Calculated properties

Task: estimate the HSE06 ΔSCF on r2SCAN+rVV10 geometries result for a surface Hf atom (bonded to 6 O, and to Cl of the adsorbate; 1.1 Å below the adsorbate-free surface's top heavy atom) beside reacted HCl (split into Cl (on Hf) and H (on O)) on hydroxylated monoclinic HfO2(001), with 7.6 bridging OH per nm² (coverage 0.95 per nm²) (remark: its lab check passed, but had no case like this; its calibration, in a metal, may not carry over; other products may be lower; less sure for a transition metal in a compound).
Answer: Hf 4f7/2 BE (vs. E_vac of the adsorbate-free surface, one-point calibration to experiment) 21.84 eV